[r2SCAN] ordered Cu2ZnGeSe2.5S1.5 [P1]: calculated band gap = 0.5 eV